Simulation summary

## GeSc$_{2}$Se$_{2}$Te$_{2}$ in R$\bar{3}$m, rhombohedral, at 4 GPa
PBE+D3(BJ) results
density of states within about 0.2 eV of the Fermi level: 0.834 states/eV per atom

## SrBaZr$_{2}$O$_{6}$ in Amm2, orthorhombic
rigid-ion Morse (force field) results
remark: doubtful
volume: 14.6 Å³ per atom

## W$_{2}$Hf$_{2}$Se$_{7}$Te in P3m1, trigonal, on the lattice of W2Re2Se7Te
PBE+D3(BJ) results
mean distance to the nearest neighbour: 2.588 Å
mean distance from the Hf site to its 6 nearest neighbours: 2.611 Å

## H$_{2}$ZnSO$_{5}$ in P$\bar{1}$, triclinic, -1.2% biaxial strain in the (100) plane
mBJ results
theoretical smallest direct gap: 7.271 eV